First-principles data

crystal & functional & Zr–O distance (4th to 5th nearest O atoms) [angstrom] & Zr–O stretching force constant for the 4th to 5th nearest O atoms [eV/Å²] & Zr–O distance (6th nearest O atom) [angstrom] & Zr–O stretching force constant for the 6th nearest O atom [eV/Å²] & Zr–O distance (7th nearest O atom) [angstrom] & Zr–O stretching force constant for the 7th nearest O atom [eV/Å²] \\
\hline
m-ZrO2 & r2SCAN meta-GGA & 2.17 & 3.2 & 2.26 & 1.2 & 2.26 & -0.1 \\